ordered Sn1.5Si2.5GeC3 (P1, #1), substitutional aluminum on the silicon site (site 5 of 5), 1-in-10 replacement | SOGGA | mean density of states in a window of roughly ±0.4 eV centred on EF 0.056 states/eV per atom
Sr3Zn6Ga3Pb2Ge (Fmm2, #42) | PBEsol | mean density of states in a window of roughly ±0.4 eV centred on EF 0.274 states/eV per atom | SrZn2GaGe–SrZn2GaPb mixing energy (I4mm endmembers as reference) 4.098 meV/atom
rock-salt ScS (Fm-3m), Na substituting for Sc, 1 in 16 | HSE06 | mean density of states in a window of roughly ±0.4 eV centred on EF 0.406 states/eV per atom
Rb3NiO2 (P42/mnm, #136) | PBEsol | mean density of states in a window of roughly ±0.4 eV centred on EF 0.469 states/eV per atom | largest on-site spin moment 0.746 μB
Zr4P3S (R-3m, #166), substitutional hafnium on the zirconium site (next to 6 P), 1-in-16 replacement | r2SCAN (remark: doubtful: the cells may differ in a second way, such as a distortion that only some of them made, so their differences needn't come from the stated change) | mean density of states in a window of roughly ±0.4 eV centred on EF 0.411 states/eV per atom
Sc2RhIn8 (P4/mmm, #123), neutral indium self-interstitial, periodic cell with 33 atoms | PBEsol | mean density of states in a window of roughly ±0.4 eV centred on EF 0.430 states/eV per atom
Pt7Ni5 (P2/m, #10), neutral platinum vacancy (next to 2 Ni and 10 Pt), periodic cell with 24 atoms | HSE03 | mean density of states in a window of roughly ±0.4 eV centred on EF 0.466 states/eV per atom | spin polarization around the Fermi energy -24.36 % | net magnetic moment of the simulation cell (spin only) 14.66 μB | largest on-site spin moment 1.377 μB
V2MoB6 (P6/mmm, #191), neutral molybdenum vacancy, periodic cell with 54 atoms | AM05 | mean density of states in a window of roughly ±0.4 eV centred on EF 0.415 states/eV per atom
Ni2In3 (P-3m1, #164) | MS1 | mean density of states in a window of roughly ±0.4 eV centred on EF 0.342 states/eV per atom
Pd2AgSn4 (R-3m, #166), substitutional antimony on the tin site (10-fold site), 1-in-16 replacement | HSE12 | mean density of states in a window of roughly ±0.4 eV centred on EF 0.312 states/eV per atom
Ni2AuCu (I-4m2, #119) | r2SCAN | mean density of states in a window of roughly ±0.4 eV centred on EF 0.874 states/eV per atom | spin polarization around the Fermi energy -64.03 % | largest on-site spin moment 0.709 μB
Mg10LaPd2 (P-1, #2), neutral magnesium vacancy (10-fold site), periodic cell with 26 atoms | PBEsol (remark: doubtful: it relaxed to a cell whose proportions differ from the given one's by over 8%) | mean density of states in a window of roughly ±0.4 eV centred on EF 0.553 states/eV per atom